Crystal & System & Method & Remark & Principal ¹⁷⁷Hf hyperfine value (smallest in size) [MHz] & Principal ¹⁷⁷Hf hyperfine value (middle in size) [MHz] & Principal ¹⁷⁷Hf hyperfine value (largest in size) [MHz] \\
\hline
m-hafnia & Ti substitutional on Hf next to a Ca substitutional on Hf, charge -1, spin 1/2, about C1 symmetry, nucleus: Hf with 7 O at 2.02 to 2.28 Å, 2.15 Å from the atom with the most spin & HSE06 & this charge is never the stable one; the isotropic part lacks core polarization & -7.38 & -10.1 & -10.6 \\